Computed values

With PET-OMAD-S (machine-learned potential), we obtain for A15 Nb3Pt a Hill-averaged shear modulus GH of 75.50 GPa, a Young's modulus E in the Hill approximation of 200.9 GPa, a C11 of 343.0 GPa, a C12 of 124.8 GPa, a C44 of 58.78 GPa and a Voigt-Reuss-Hill Poisson ratio ν_VRH of 0.331.
With DFT (LDA), we obtain for the (110) surface of rock-salt RbH [Fm-3m] (12.6 Å film) an ionization potential of 2.97 eV.
Calculations on neutral H(i) in ordered Mg0.5Zn0.5O [R-3m, rhombohedral] (28-atom cell, from the pure elements) with PBE+D3(BJ) yield a formation enthalpy of 2.78 eV.
Calculations on Al2TaNbO8 [Immm, orthorhombic] with DFT-PBE yield a theoretical density of 5.971 g/cc, a ⟨dNN⟩ of 1.957 Å, a lattice constant a of 5.998 Å, a b-axis length of 6.428 Å, a c-axis length of 6.576 Å and an avg. distance from Nb to its 6 NNs of 1.993 Å.
With DFT-PBEsol, we obtain for the (100) surface of GaAlN2 [Pmn21] (4.7 Å film) a ⟨dNN⟩ of 1.840 Å, a slab thickness between the outermost nuclei of 3.229 Å and a shortest interatomic distance of 1.797 Å.
Calculations on the (0 0 1) surface of rutile-type rhodium dioxide (4.7 Å film) with DFT-PBE yield a density of states within about 0.2 eV of the Fermi energy of 1.076 states/eV per atom.
With PBE+D3(BJ), we obtain for a two-dimensional (2D) nanosheet of ordered ZrSe1.5Te0.5 [Cm, monoclinic] (2 layers) a ⟨dNN⟩ of 2.715 Å, a thickness d from the bottommost to the topmost atom of 9.754 Å and an average spacing between adjacent layers of 6.263 Å.
Calculations on the (0 1 0) surface of ordered Sc0.25Al0.75N [Cm, monoclinic] (8.1 Å film) with DFT-PBE yield an ionization potential of 4.90 eV.
Calculations on a (11-20) film of Ga2NAs (about 7 Å thick (on the ordered crystal's own axes)) with DFT-PBEsol yield a lattice constant a of 6.027 Å, a b-axis length of 6.184 Å, a ⟨dNN⟩ of 2.031 Å and a thickness d from the bottommost to the topmost atom of 6.645 Å.
With Stillinger-Weber (force field), we obtain for Cd2ZnTe3 [C2, monoclinic] a Hill-averaged shear modulus GH of 20.29 GPa, a Young's modulus E in the Hill approximation of 53.10 GPa, a Voigt-Reuss-Hill Poisson ratio ν_VRH of 0.308, a polycrystalline P-wave velocity of 3.549 km/s, a S-wave velocity of the polycrystalline material of 1.867 km/s and a Debye characteristic temperature from elastic data of 195.8 K.
With PBE+D4, we obtain for GaBP2 [P3m1, trigonal] an orientationally averaged effective hole mass (harmonic average) of 0.320 m_e.
With DFT (LDA), we obtain for the (010) surface of Al4AsSb3 [Cm] (8.6 Å film) an E_vac − E_CBM of 4.34 eV.
Calculations on the (11-20) surface of HgZn2Te3 [P3m1, trigonal] (8.8 Å film) with DFT-PBEsol yield a surface energy γ of 0.24 J/m^2.
Calculations on WMoS4 [Pmmn] with r2SCAN+rVV10 yield an orientationally averaged effective hole mass (harmonic average) of 0.695 m_e.
Calculations on a two-dimensional (2D) nanosheet of ordered In0.5Ga0.5Se [P-3m1, trigonal] (2 layers) with r2SCAN+D3(BJ) (remark: doubtful) yield an ionization potential of 6.08 eV.
Calculations on a sheet of HfZrS6 [Pm] (2 layers) with PBE0@PBE yield a theoretical energy gap of 2.65 eV.